{"formula": "amorphous SiO2 film surface with an areal OH density of 4.1/nm²", "case": "MoCl5 adsorbed on a full inhibitor layer of methanesulfonic acid (bound by MeSO3H + OH* → CH3SO3* + H2O; 3.4 per nm²), less one molecule per cell,, in-plane cell area 1.45 nm²", "xc": "optB88-vdW//r2SCAN+rVV10", "remark": "not checked against measurements; one patch of a glass that a learned potential made; the slab has a lower form", "molecular adsorption energy (negative if bound) [eV]": -1.04}